Pb3Sn2SeTe4 (I4mm), (100) surface, 6.7 Å film | DFT-PBEsol (remark: doubtful: the gap is so narrow that the bands may be crossed or inverted) | calculated Eg: 0.09 eV